First-principles data

Crystal	Symmetry	Theory	Remark	Electronic density of states near the Fermi level (within about 0.2 eV) [states/eV per atom]
Y3PtNi2	P4/mmm	r2SCAN	-	0.609
LaRuP	P63/mmc	TM	doubtful: the average over energy may be far from the value at the Fermi level itself, and can even change the other way	0.919